Calculated properties

At the rev-vdW-DF2 level, rock-salt TiC in Fm-3m shows a shortest C-C interatomic distance of 3.054 Å, a shortest carbon-titanium distance of 2.159 Å and a shortest Ti-Ti interatomic distance of 3.054 Å. At the DFT (r2SCAN) level, the (21-31) twin boundary in WC-type WC shows a nearest-neighbour C–C spacing (minimum) of 2.57 Å, a shortest carbon-tungsten distance of 2.03 Å and a nearest-neighbour W–W spacing (minimum) of 2.74 Å. According to DFT (r2SCAN), carbon in Fd-3m (equitriaxial tensile stress state) has a shortest interatomic distance d(C–C) at the highest stress for pairs that were neighbours before straining of 1.82 Å and a length of the longest original C–C bond at the stress maximum of 1.82 Å.